| crystal | theory | remark | result |
|---|---|---|---|
| 65.4ZnO–15.1Ga2O3–10.7Al2O3–8.8ZrO2 glass (mol%) | r2SCAN+rVV10 | a learned potential made the glass | density d 4.94 g/cm³ |
| amorphous Fe62B31C7 | r2SCAN | a learned potential made the glass | volumetric mass density 6.948 g/cm³; average number of nearest neighbors per atom 11.365; average bond length 2.348 Å; per-atom formation energy 0.047 eV per atom |
| glassy Cu69Hf31 | r2SCAN | a learned potential made the glass | density d 11.2 g/cm³ |
| Sb30Ge17Te34Se19 glass | r2SCAN+rVV10 | a learned potential made the glass | density d 5.55 g/cm³ |